Relaxed structures from a DFT study of N(CH3)2 adsorbed on Mo(321) precovered with 7.2 C per nm²

They can include metastable forms and reference structures, such as a clean host or a free molecule. Learned potentials proposed many of the starting structures, and made any amorphous part.

A slab (C12Mo99), relaxed in rev-vdW-DF2 with the first 45 atoms held:
111
Lattice="13.6343 0 0 -5.9991 12.2436 0 0 0 22.5" pbc="T T F"
Mo 0 0 6
Mo 2.363 1.36 6
Mo 4.727 2.721 6
Mo 7.09 4.081 6
Mo 9.453 5.442 6
Mo -1.818 6.802 6
Mo 0.545 8.162 6
Mo 2.909 9.523 6
Mo 5.272 10.883 6
Mo 9.271 0.291 6.841
Mo 11.635 1.652 6.841
Mo 0.364 3.012 6.841
Mo 2.727 4.373 6.841
Mo 5.09 5.733 6.841
Mo 7.453 7.093 6.841
Mo -3.818 8.454 6.841
Mo -1.454 9.814 6.841
Mo 0.909 11.175 6.841
Mo 4.908 0.583 7.683
Mo 7.272 1.943 7.683
Mo 9.635 3.304 7.683
Mo -1.636 4.664 7.683
Mo 0.727 6.025 7.683
Mo 3.09 7.385 7.683
Mo 5.454 8.745 7.683
Mo 7.817 10.106 7.683
Mo -3.454 11.466 7.683
Mo 0.545 0.875 8.525
Mo 2.909 2.235 8.525
Mo 5.272 3.595 8.525
Mo 7.635 4.956 8.525
Mo 9.998 6.316 8.525
Mo -1.272 7.677 8.525
Mo 1.091 9.037 8.525
Mo 3.454 10.397 8.525
Mo 5.817 11.758 8.525
Mo 9.817 1.166 9.366
Mo 12.18 2.526 9.366
Mo 0.909 3.887 9.366
Mo 3.272 5.247 9.366
Mo 5.636 6.608 9.366
Mo 7.999 7.968 9.366
Mo -3.272 9.328 9.366
Mo -0.909 10.689 9.366
Mo 1.454 12.049 9.366
Mo 1.285 6.874 10.143
Mo 3.079 0.075 10.175
Mo 5.439 1.459 10.198
Mo 7.811 2.809 10.152
Mo 10.187 4.2 10.191
Mo -1.086 5.528 10.217
Mo 3.65 8.233 10.2
Mo 6.015 9.591 10.168
Mo -5.277 10.951 10.225
Mo 1.09 1.78 10.973
Mo 5.824 4.504 10.981
Mo -0.724 8.6 11.035
Mo 1.675 9.964 11.045
Mo 3.998 11.308 11.032
Mo 12.378 0.429 11.092
Mo 3.454 3.167 11.088
Mo 8.204 5.893 11.068
Mo -3.071 7.244 11.092
Mo 10.37 2.076 11.846
Mo 8.009 0.721 11.935
Mo -0.325 11.598 11.884
Mo -0.912 3.395 11.958
Mo 1.472 4.732 12.011
Mo 3.845 6.095 12.001
Mo 6.24 7.485 11.999
Mo 8.614 8.852 12.022
Mo -2.677 10.244 12.005
Mo 3.567 0.969 12.627
Mo 8.324 3.686 12.595
Mo -0.438 6.541 12.619
Mo 1.818 7.756 12.6
Mo 6.484 10.489 12.644
Mo 5.961 2.398 12.712
Mo 4.254 9.157 12.673
Mo -4.745 11.842 12.735
Mo 10.774 5.096 12.805
Mo -0.263 9.527 13.441
Mo 10.302 0.071 13.477
Mo 1.147 2.292 13.478
Mo 5.99 5.078 13.483
Mo -2.661 7.825 13.709
Mo 2.21 10.406 13.669
Mo 8.52 6.32 13.754
Mo 3.639 3.512 13.886
Mo 12.675 0.534 14.104
Mo 6.271 0.317 14.199
C -0.78 2.585 14.23
Mo 10.805 2.916 14.221
C 1.665 4.134 14.242
C 6.6 6.858 14.205
C 8.335 0.116 14.293
C 9.281 4.452 14.315
C 4.128 5.484 14.262
C -1.658 6.187 14.334
C 2.803 8.511 14.332
C -2.102 9.719 14.283
C 4.606 1.742 14.357
Mo -0.376 4.601 14.373
Mo 2.202 6.092 14.441
C 9.048 8.196 14.417
Mo 8.448 2.12 14.521
Mo 4.622 7.441 14.499
Mo 7.096 8.826 14.463
Mo -4.107 10.139 14.537
C 7.595 10.993 14.463
Mo -2.036 11.748 14.594

A slab (C12Mo99), relaxed in rev-vdW-DF2 with the first 45 atoms held:
111
Lattice="13.6343 0 0 -5.9991 12.2436 0 0 0 22.5" pbc="T T F"
Mo 0 0 6
Mo 2.363 1.36 6
Mo 4.727 2.721 6
Mo 7.09 4.081 6
Mo 9.453 5.442 6
Mo -1.818 6.802 6
Mo 0.545 8.162 6
Mo 2.909 9.523 6
Mo 5.272 10.883 6
Mo 9.271 0.291 6.841
Mo 11.635 1.652 6.841
Mo 0.364 3.012 6.841
Mo 2.727 4.373 6.841
Mo 5.09 5.733 6.841
Mo 7.453 7.093 6.841
Mo -3.818 8.454 6.841
Mo -1.454 9.814 6.841
Mo 0.909 11.175 6.841
Mo 4.908 0.583 7.683
Mo 7.272 1.943 7.683
Mo 9.635 3.304 7.683
Mo -1.636 4.664 7.683
Mo 0.727 6.025 7.683
Mo 3.09 7.385 7.683
Mo 5.454 8.745 7.683
Mo 7.817 10.106 7.683
Mo -3.454 11.466 7.683
Mo 0.545 0.875 8.525
Mo 2.909 2.235 8.525
Mo 5.272 3.595 8.525
Mo 7.635 4.956 8.525
Mo 9.998 6.316 8.525
Mo -1.272 7.677 8.525
Mo 1.091 9.037 8.525
Mo 3.454 10.397 8.525
Mo 5.817 11.758 8.525
Mo 9.817 1.166 9.366
Mo 12.18 2.526 9.366
Mo 0.909 3.887 9.366
Mo 3.272 5.247 9.366
Mo 5.636 6.608 9.366
Mo 7.999 7.968 9.366
Mo -3.272 9.328 9.366
Mo -0.909 10.689 9.366
Mo 1.454 12.049 9.366
Mo 7.817 2.808 10.141
Mo -5.295 10.939 10.109
Mo 3.098 0.093 10.153
Mo 5.443 1.464 10.214
Mo 10.194 4.205 10.201
Mo -1.082 5.529 10.226
Mo 1.284 6.876 10.154
Mo 3.64 8.246 10.208
Mo 6.012 9.596 10.181
Mo 1.105 1.825 11
Mo 5.823 4.504 11.015
Mo -0.732 8.616 11.047
Mo 1.658 9.967 11.046
Mo 12.363 0.437 11.053
Mo 3.463 3.18 11.092
Mo 8.209 5.884 11.068
Mo -3.074 7.25 11.118
Mo 4.012 11.305 11.054
Mo 10.388 2.05 11.843
Mo 8.023 0.712 11.946
Mo -0.317 11.609 11.904
Mo -0.864 3.383 11.983
Mo 1.48 4.776 12.013
Mo 3.844 6.14 11.994
Mo 6.229 7.491 11.96
Mo 8.595 8.825 11.993
Mo -2.706 10.246 12.01
Mo -4.805 11.882 12.445
Mo 8.359 3.653 12.587
Mo -0.459 6.576 12.637
Mo 1.783 7.804 12.61
Mo 3.583 0.953 12.672
Mo 6.016 2.434 12.7
Mo 4.274 9.152 12.695
Mo 6.534 10.527 12.695
Mo 10.809 5.066 12.82
Mo 6.181 5.321 13.423
Mo 10.367 0.048 13.525
Mo -0.414 9.597 13.48
Mo 1.259 2.255 13.647
Mo 2.166 10.44 13.63
Mo 3.758 3.624 13.764
Mo 8.601 6.189 13.772
Mo -2.758 7.848 13.768
Mo 6.254 0.364 14.212
C -0.686 2.511 14.237
Mo 10.926 2.813 14.199
C 1.729 4.173 14.219
C 4.268 5.573 14.227
C 8.349 0.127 14.254
Mo 12.873 0.325 14.258
C 1.919 0.362 14.268
C 4.693 1.842 14.331
C 9.371 4.339 14.339
Mo -0.344 4.592 14.335
C -1.68 6.209 14.331
C 8.864 8.173 14.295
C 2.784 8.578 14.331
C -2.364 9.824 14.285
Mo 2.269 6.111 14.401
Mo 6.863 8.582 14.409
Mo -4.482 10.231 14.374
Mo 8.478 2.115 14.524
Mo 4.538 7.53 14.629
Mo -2.185 11.8 14.675
C 7.012 10.565 14.829

A slab (C12Mo99), relaxed in rev-vdW-DF2 with the first 45 atoms held:
111
Lattice="13.6343 0 0 -5.9991 12.2436 0 0 0 22.5" pbc="T T F"
Mo 0 0 6
Mo 2.363 1.36 6
Mo 4.727 2.721 6
Mo 7.09 4.081 6
Mo 9.453 5.442 6
Mo -1.818 6.802 6
Mo 0.545 8.162 6
Mo 2.909 9.523 6
Mo 5.272 10.883 6
Mo 9.271 0.291 6.841
Mo 11.635 1.652 6.841
Mo 0.364 3.012 6.841
Mo 2.727 4.373 6.841
Mo 5.09 5.733 6.841
Mo 7.453 7.093 6.841
Mo -3.818 8.454 6.841
Mo -1.454 9.814 6.841
Mo 0.909 11.175 6.841
Mo 4.908 0.583 7.683
Mo 7.272 1.943 7.683
Mo 9.635 3.304 7.683
Mo -1.636 4.664 7.683
Mo 0.727 6.025 7.683
Mo 3.09 7.385 7.683
Mo 5.454 8.745 7.683
Mo 7.817 10.106 7.683
Mo -3.454 11.466 7.683
Mo 0.545 0.875 8.525
Mo 2.909 2.235 8.525
Mo 5.272 3.595 8.525
Mo 7.635 4.956 8.525
Mo 9.998 6.316 8.525
Mo -1.272 7.677 8.525
Mo 1.091 9.037 8.525
Mo 3.454 10.397 8.525
Mo 5.817 11.758 8.525
Mo 9.817 1.166 9.366
Mo 12.18 2.526 9.366
Mo 0.909 3.887 9.366
Mo 3.272 5.247 9.366
Mo 5.636 6.608 9.366
Mo 7.999 7.968 9.366
Mo -3.272 9.328 9.366
Mo -0.909 10.689 9.366
Mo 1.454 12.049 9.366
Mo -1.109 5.512 10.103
Mo 3.086 0.077 10.158
Mo 5.465 1.45 10.217
Mo 7.821 2.805 10.22
Mo 10.188 4.16 10.15
Mo 1.315 6.895 10.151
Mo 3.643 8.234 10.218
Mo 6.008 9.62 10.158
Mo -5.269 10.998 10.203
Mo -0.713 8.629 11.001
Mo 3.999 11.322 11.011
Mo 12.364 0.484 11.081
Mo 1.08 1.796 11.07
Mo 3.49 3.139 11.066
Mo 5.834 4.506 11.096
Mo 8.179 5.896 11.061
Mo -3.082 7.264 11.058
Mo 1.653 9.932 11.08
Mo 1.506 4.766 11.914
Mo 8.572 8.88 11.891
Mo -0.336 11.563 11.903
Mo 8.032 0.679 11.994
Mo 10.41 2.071 12.02
Mo -0.897 3.467 11.995
Mo 3.889 6.109 11.993
Mo 6.22 7.516 12
Mo -2.691 10.196 12.002
Mo -0.519 6.469 12.415
Mo 3.607 0.931 12.604
Mo 8.457 3.821 12.612
Mo 10.707 5.115 12.645
Mo 4.247 9.194 12.633
Mo 6.535 10.554 12.618
Mo 1.816 7.727 12.744
Mo -4.708 11.944 12.73
Mo 6.08 2.347 12.82
Mo 1.35 2.751 13.504
Mo 8.613 6.838 13.519
Mo 4.213 11.916 13.516
Mo -0.395 9.296 13.591
Mo 3.871 3.474 13.727
Mo 6.179 5.086 13.717
Mo 2.031 10.301 13.703
Mo 12.71 0.975 13.817
Mo -2.377 7.442 14.049
Mo 6.139 0.161 14.239
Mo 2.041 5.768 14.243
C 6.639 7.018 14.234
C -2.404 9.544 14.228
Mo -4.47 9.782 14.191
C 10.697 1.444 14.283
C -0.543 3.026 14.299
C 7.24 3.491 14.35
C 4.122 5.41 14.327
C -0.01 7.316 14.274
C 7.557 11.336 14.34
C 2.242 12.229 14.27
C 4.588 1.639 14.357
Mo 8.595 1.964 14.401
Mo 4.549 7.366 14.417
C 2.981 8.669 14.368
Mo 11.101 3.415 14.478
Mo -0.504 5.154 14.499
Mo 6.754 9.044 14.534
Mo -2.221 11.566 14.483
C -2.683 5.532 14.743

A slab (C12Mo99), relaxed in rev-vdW-DF2 with the first 45 atoms held:
111
Lattice="13.6343 0 0 -5.9991 12.2436 0 0 0 22.5" pbc="T T F"
Mo 0 0 6
Mo 2.363 1.36 6
Mo 4.727 2.721 6
Mo 7.09 4.081 6
Mo 9.453 5.442 6
Mo -1.818 6.802 6
Mo 0.545 8.162 6
Mo 2.909 9.523 6
Mo 5.272 10.883 6
Mo 9.271 0.291 6.841
Mo 11.635 1.652 6.841
Mo 0.364 3.012 6.841
Mo 2.727 4.373 6.841
Mo 5.09 5.733 6.841
Mo 7.453 7.093 6.841
Mo -3.818 8.454 6.841
Mo -1.454 9.814 6.841
Mo 0.909 11.175 6.841
Mo 4.908 0.583 7.683
Mo 7.272 1.943 7.683
Mo 9.635 3.304 7.683
Mo -1.636 4.664 7.683
Mo 0.727 6.025 7.683
Mo 3.09 7.385 7.683
Mo 5.454 8.745 7.683
Mo 7.817 10.106 7.683
Mo -3.454 11.466 7.683
Mo 0.545 0.875 8.525
Mo 2.909 2.235 8.525
Mo 5.272 3.595 8.525
Mo 7.635 4.956 8.525
Mo 9.998 6.316 8.525
Mo -1.272 7.677 8.525
Mo 1.091 9.037 8.525
Mo 3.454 10.397 8.525
Mo 5.817 11.758 8.525
Mo 9.817 1.166 9.366
Mo 12.18 2.526 9.366
Mo 0.909 3.887 9.366
Mo 3.272 5.247 9.366
Mo 5.636 6.608 9.366
Mo 7.999 7.968 9.366
Mo -3.272 9.328 9.366
Mo -0.909 10.689 9.366
Mo 1.454 12.049 9.366
Mo 1.276 6.867 10.143
Mo 5.993 9.588 10.142
Mo 3.087 0.086 10.184
Mo 5.453 1.465 10.2
Mo 7.833 2.823 10.179
Mo 10.214 4.196 10.201
Mo -1.08 5.523 10.229
Mo 3.637 8.226 10.194
Mo -5.287 10.948 10.154
Mo 1.103 1.789 11.04
Mo 5.826 4.523 11.016
Mo 8.202 5.88 11.035
Mo -0.722 8.6 11.03
Mo 1.668 9.96 11.04
Mo 3.97 11.302 11.015
Mo 12.363 0.425 11.058
Mo 3.464 3.164 11.09
Mo -3.059 7.245 11.1
Mo 8.031 0.732 11.92
Mo 10.382 2.076 11.895
Mo -0.293 11.598 11.912
Mo -0.879 3.368 12.003
Mo 1.474 4.736 12.026
Mo 3.839 6.104 12.001
Mo 6.232 7.499 11.982
Mo 8.638 8.865 11.996
Mo -2.655 10.282 12.017
Mo -0.472 6.544 12.635
Mo 1.795 7.746 12.588
Mo 6.428 10.455 12.579
Mo -4.798 11.805 12.615
Mo 3.631 0.975 12.659
Mo 6.051 2.451 12.686
Mo 8.407 3.758 12.673
Mo 4.212 9.142 12.666
Mo 10.758 5.082 12.805
Mo -0.262 9.479 13.438
Mo 10.285 0.028 13.462
Mo 6.09 5.114 13.535
Mo 8.527 6.538 13.524
Mo 1.266 2.235 13.699
Mo 2.192 10.396 13.672
Mo 3.701 3.588 13.804
Mo -2.649 7.885 13.751
Mo 12.665 0.639 13.865
Mo 6.314 0.397 14.201
C 1.707 4.174 14.243
C 6.649 6.916 14.217
C 8.366 0.091 14.316
C 2.196 0.445 14.265
C 4.742 1.865 14.316
C -0.725 2.639 14.303
Mo 10.845 2.867 14.254
C 4.198 5.532 14.275
C -1.749 6.157 14.343
C 2.785 8.476 14.33
C -2.102 9.829 14.277
C 7.461 11.05 14.349
Mo -0.34 4.621 14.37
Mo 2.261 6.129 14.436
C 9.057 8.343 14.361
Mo 8.483 2.091 14.504
Mo 4.682 7.486 14.519
Mo 7.112 8.914 14.454
Mo -4.117 10.327 14.534
Mo -1.974 11.812 14.733

A slab (C14H6Mo99N), relaxed in rev-vdW-DF2 with the first 45 atoms held:
120
Lattice="13.6343 0 0 -5.9991 12.2436 0 0 0 25" pbc="T T F"
Mo 0 0 6
Mo 2.363 1.36 6
Mo 4.727 2.721 6
Mo 7.09 4.081 6
Mo 9.453 5.442 6
Mo -1.818 6.802 6
Mo 0.545 8.162 6
Mo 2.909 9.523 6
Mo 5.272 10.883 6
Mo 9.271 0.291 6.841
Mo 11.635 1.652 6.841
Mo 0.364 3.012 6.841
Mo 2.727 4.373 6.841
Mo 5.09 5.733 6.841
Mo 7.453 7.093 6.841
Mo -3.818 8.454 6.841
Mo -1.454 9.814 6.841
Mo 0.909 11.175 6.841
Mo 4.908 0.583 7.683
Mo 7.272 1.943 7.683
Mo 9.635 3.304 7.683
Mo -1.636 4.664 7.683
Mo 0.727 6.025 7.683
Mo 3.09 7.385 7.683
Mo 5.454 8.745 7.683
Mo 7.817 10.106 7.683
Mo -3.454 11.466 7.683
Mo 0.545 0.875 8.525
Mo 2.909 2.235 8.525
Mo 5.272 3.595 8.525
Mo 7.635 4.956 8.525
Mo 9.998 6.316 8.525
Mo -1.272 7.677 8.525
Mo 1.091 9.037 8.525
Mo 3.454 10.397 8.525
Mo 5.817 11.758 8.525
Mo 9.817 1.166 9.366
Mo 12.18 2.526 9.366
Mo 0.909 3.887 9.366
Mo 3.272 5.247 9.366
Mo 5.636 6.608 9.366
Mo 7.999 7.968 9.366
Mo -3.272 9.328 9.366
Mo -0.909 10.689 9.366
Mo 1.454 12.049 9.366
Mo 3.091 0.088 10.11
Mo 7.824 2.812 10.144
Mo 1.272 6.876 10.149
Mo 5.479 1.475 10.181
Mo 10.2 4.209 10.21
Mo -1.085 5.529 10.236
Mo 3.638 8.251 10.208
Mo 6.012 9.591 10.192
Mo -5.292 10.95 10.151
Mo 1.114 1.823 11.035
Mo 3.472 3.203 11.046
Mo 5.83 4.504 11.018
Mo 1.657 9.96 11.049
Mo 12.373 0.42 11.072
Mo 8.208 5.886 11.073
Mo -3.082 7.258 11.128
Mo -0.745 8.626 11.073
Mo 4.014 11.296 11.056
Mo 10.388 2.034 11.835
Mo -0.311 11.607 11.858
Mo 8.024 0.717 11.955
Mo -0.861 3.365 11.996
Mo 1.46 4.756 12.014
Mo 3.817 6.122 11.962
Mo 6.202 7.495 11.978
Mo 8.584 8.835 12.001
Mo -2.728 10.278 12.007
Mo 3.687 1.014 12.479
Mo -4.744 11.927 12.514
Mo 8.356 3.642 12.588
Mo -0.461 6.589 12.643
Mo 1.784 7.802 12.595
Mo 6.016 2.433 12.715
Mo 4.266 9.145 12.724
Mo 6.516 10.516 12.711
Mo 10.813 5.064 12.829
Mo 6.162 5.341 13.422
Mo 10.301 0.023 13.522
Mo -0.507 9.696 13.527
Mo 2.134 10.437 13.627
Mo 3.71 3.622 13.738
Mo 8.618 6.169 13.75
Mo 1.265 2.17 13.788
Mo -2.765 7.891 13.782
C 8.296 0.143 14.24
Mo 6.196 0.343 14.186
C -0.702 2.489 14.245
Mo 10.915 2.772 14.191
C 1.71 4.139 14.216
C 4.22 5.57 14.168
C 4.62 1.792 14.3
C 9.383 4.316 14.339
Mo -0.362 4.565 14.319
C -1.689 6.232 14.322
C 8.84 8.152 14.294
C 2.763 8.561 14.33
C -2.458 9.975 14.268
Mo 12.935 0.257 14.362
Mo 2.221 6.099 14.381
Mo -4.605 10.226 14.413
Mo 8.425 2.125 14.535
Mo 6.839 8.538 14.484
C 1.434 0.223 14.642
Mo -2.538 12.044 14.559
Mo 4.449 7.488 14.734
C 6.884 10.516 14.857
N 5.658 8.16 16.297
H 4.653 10.031 16.393
H 6.616 6.297 16.666
C 5.122 9.303 17.066
C 6.242 7.167 17.223
H 5.942 9.809 17.605
H 7.084 7.617 17.779
H 4.376 8.951 17.799
H 5.486 6.83 17.954

A slab (C14H6Mo99N), relaxed in rev-vdW-DF2 with the first 45 atoms held:
120
Lattice="13.6343 0 0 -5.9991 12.2436 0 0 0 25" pbc="T T F"
Mo 0 0 6
Mo 2.363 1.36 6
Mo 4.727 2.721 6
Mo 7.09 4.081 6
Mo 9.453 5.442 6
Mo -1.818 6.802 6
Mo 0.545 8.162 6
Mo 2.909 9.523 6
Mo 5.272 10.883 6
Mo 9.271 0.291 6.841
Mo 11.635 1.652 6.841
Mo 0.364 3.012 6.841
Mo 2.727 4.373 6.841
Mo 5.09 5.733 6.841
Mo 7.453 7.093 6.841
Mo -3.818 8.454 6.841
Mo -1.454 9.814 6.841
Mo 0.909 11.175 6.841
Mo 4.908 0.583 7.683
Mo 7.272 1.943 7.683
Mo 9.635 3.304 7.683
Mo -1.636 4.664 7.683
Mo 0.727 6.025 7.683
Mo 3.09 7.385 7.683
Mo 5.454 8.745 7.683
Mo 7.817 10.106 7.683
Mo -3.454 11.466 7.683
Mo 0.545 0.875 8.525
Mo 2.909 2.235 8.525
Mo 5.272 3.595 8.525
Mo 7.635 4.956 8.525
Mo 9.998 6.316 8.525
Mo -1.272 7.677 8.525
Mo 1.091 9.037 8.525
Mo 3.454 10.397 8.525
Mo 5.817 11.758 8.525
Mo 9.817 1.166 9.366
Mo 12.18 2.526 9.366
Mo 0.909 3.887 9.366
Mo 3.272 5.247 9.366
Mo 5.636 6.608 9.366
Mo 7.999 7.968 9.366
Mo -3.272 9.328 9.366
Mo -0.909 10.689 9.366
Mo 1.454 12.049 9.366
Mo 6.002 9.589 10.144
Mo 3.096 0.074 10.162
Mo 5.45 1.437 10.207
Mo 7.818 2.796 10.164
Mo 10.174 4.193 10.192
Mo -1.092 5.537 10.207
Mo 1.298 6.9 10.194
Mo 3.637 8.25 10.216
Mo -5.263 10.945 10.205
Mo 12.396 0.426 11.04
Mo 1.074 1.777 11.026
Mo 5.827 4.499 10.964
Mo -0.716 8.585 11.009
Mo 3.995 11.315 11.034
Mo 3.471 3.163 11.077
Mo 8.196 5.881 11.078
Mo -3.08 7.231 11.055
Mo 1.653 9.96 11.083
Mo 10.406 2.065 11.868
Mo -0.904 3.445 11.916
Mo 1.47 4.772 11.939
Mo 8.047 0.728 12.01
Mo 3.835 6.118 11.962
Mo 6.194 7.456 11.996
Mo 8.565 8.81 12.014
Mo -2.692 10.226 11.979
Mo -0.3 11.578 11.991
Mo 3.564 0.983 12.605
Mo 8.311 3.688 12.608
Mo 4.241 9.261 12.645
Mo 6.514 10.453 12.593
Mo 5.994 2.316 12.707
Mo -0.441 6.486 12.662
Mo -4.671 11.872 12.679
Mo 10.741 5.096 12.773
Mo 1.848 7.79 12.771
Mo 10.43 -0.001 13.436
Mo 1.378 2.714 13.458
Mo 5.923 5.021 13.459
Mo -0.422 9.274 13.458
Mo 12.916 0.838 13.664
Mo -2.836 7.783 13.67
Mo 8.388 6.286 13.804
Mo 2.056 10.54 13.758
Mo 3.758 3.318 13.985
Mo 10.965 2.973 14.202
C 3.993 5.345 14.184
C 6.429 6.866 14.224
C -2.29 9.648 14.194
C 8.6 0.211 14.287
C -0.592 2.791 14.273
C 9.283 4.45 14.328
C -1.809 6.206 14.317
C 8.883 8.24 14.316
C 7.504 11.181 14.336
C 4.683 1.554 14.419
Mo 1.982 5.67 14.351
Mo 4.391 7.338 14.357
C 2.959 8.833 14.362
Mo 6.95 8.835 14.441
C 0.116 10.994 14.41
Mo -1.853 11.639 14.45
Mo -4.248 10.186 14.519
Mo 6.61 0.663 14.565
Mo 8.67 2.242 14.618
Mo -0.477 4.772 14.641
H 0.146 7.66 15.938
N 0.762 5.638 16.133
C 0.456 6.957 16.722
H 1.4 3.714 16.788
C 1.198 4.712 17.2
H 1.346 7.365 17.233
H -0.366 6.866 17.455
H 2.121 5.086 17.679
H 0.418 4.628 17.977

A slab (C14H6Mo99N), relaxed in rev-vdW-DF2 with the first 45 atoms held:
120
Lattice="13.6343 0 0 -5.9991 12.2436 0 0 0 25" pbc="T T F"
Mo 0 0 6
Mo 2.363 1.36 6
Mo 4.727 2.721 6
Mo 7.09 4.081 6
Mo 9.453 5.442 6
Mo -1.818 6.802 6
Mo 0.545 8.162 6
Mo 2.909 9.523 6
Mo 5.272 10.883 6
Mo 9.271 0.291 6.841
Mo 11.635 1.652 6.841
Mo 0.364 3.012 6.841
Mo 2.727 4.373 6.841
Mo 5.09 5.733 6.841
Mo 7.453 7.093 6.841
Mo -3.818 8.454 6.841
Mo -1.454 9.814 6.841
Mo 0.909 11.175 6.841
Mo 4.908 0.583 7.683
Mo 7.272 1.943 7.683
Mo 9.635 3.304 7.683
Mo -1.636 4.664 7.683
Mo 0.727 6.025 7.683
Mo 3.09 7.385 7.683
Mo 5.454 8.745 7.683
Mo 7.817 10.106 7.683
Mo -3.454 11.466 7.683
Mo 0.545 0.875 8.525
Mo 2.909 2.235 8.525
Mo 5.272 3.595 8.525
Mo 7.635 4.956 8.525
Mo 9.998 6.316 8.525
Mo -1.272 7.677 8.525
Mo 1.091 9.037 8.525
Mo 3.454 10.397 8.525
Mo 5.817 11.758 8.525
Mo 9.817 1.166 9.366
Mo 12.18 2.526 9.366
Mo 0.909 3.887 9.366
Mo 3.272 5.247 9.366
Mo 5.636 6.608 9.366
Mo 7.999 7.968 9.366
Mo -3.272 9.328 9.366
Mo -0.909 10.689 9.366
Mo 1.454 12.049 9.366
Mo 3.09 0.082 10.108
Mo 7.825 2.812 10.141
Mo 5.479 1.475 10.179
Mo 10.198 4.217 10.202
Mo -1.078 5.527 10.241
Mo 1.282 6.878 10.185
Mo 3.622 8.251 10.208
Mo 6.012 9.597 10.181
Mo -5.292 10.951 10.152
Mo 1.106 1.809 11.033
Mo 3.468 3.202 11.038
Mo 5.831 4.505 11.024
Mo 1.647 9.945 11.05
Mo 4.004 11.311 11.047
Mo 12.377 0.42 11.059
Mo 8.215 5.88 11.073
Mo -3.08 7.255 11.128
Mo -0.734 8.609 11.088
Mo 10.396 2.04 11.819
Mo 6.206 7.501 11.941
Mo -0.316 11.601 11.861
Mo 8.011 0.73 11.955
Mo -0.869 3.35 11.967
Mo 1.46 4.746 12.034
Mo 3.856 6.159 11.969
Mo 8.566 8.825 12.008
Mo -2.731 10.265 12.005
Mo 3.679 1.001 12.47
Mo -4.743 11.896 12.523
Mo 8.363 3.644 12.585
Mo 6.016 2.43 12.715
Mo -0.454 6.54 12.662
Mo 1.805 7.769 12.698
Mo 4.243 9.186 12.664
Mo 6.506 10.551 12.711
Mo 10.825 5.053 12.839
Mo 6.175 5.342 13.442
Mo 10.291 0.049 13.511
Mo -0.51 9.697 13.54
Mo 2.118 10.491 13.613
Mo 3.738 3.618 13.695
Mo 1.238 2.136 13.76
Mo 8.611 6.144 13.779
Mo -2.784 7.887 13.768
C 1.747 4.058 14.132
C 8.286 0.206 14.227
Mo 6.177 0.339 14.192
C -0.698 2.531 14.203
Mo 10.933 2.785 14.169
C 4.217 5.541 14.209
C 4.605 1.777 14.29
C -1.746 6.222 14.328
C 8.83 8.132 14.288
C -2.471 9.955 14.275
Mo 12.938 0.205 14.433
C 9.392 4.3 14.358
Mo 6.796 8.472 14.359
C 2.766 8.719 14.361
Mo -4.635 10.204 14.438
Mo -0.348 4.64 14.476
Mo 2.17 5.981 14.521
Mo -2.546 12.015 14.549
Mo 8.384 2.178 14.555
Mo 4.385 7.511 14.573
C 1.41 0.193 14.657
C 6.833 10.443 14.864
H 0.012 7.801 15.786
N 0.708 5.818 16.05
C 0.164 7.074 16.595
H 1.381 3.932 16.779
H -0.809 6.895 17.084
C 0.963 4.875 17.158
H 0.868 7.5 17.331
H 0.026 4.662 17.706
H 1.682 5.309 17.875
